HSE06 run on alpha-quartz SiO2, substitutional hafnium on the silicon site neighboring interstitial sodium, charge 0, spin 1/2, about C1 symmetry, nucleus: Na with 6 O at 2.12 to 2.47 Å, part of the defect, 3.2 Å from the atom with the most spin (remark: this charge is never the stable one; the isotropic part lacks core polarization) finished: principal ²³Na hyperfine value (smallest in size) = 16.0 MHz, principal ²³Na hyperfine value (middle in size) = 16.2 MHz, principal ²³Na hyperfine value (largest in size) = 17.7 MHz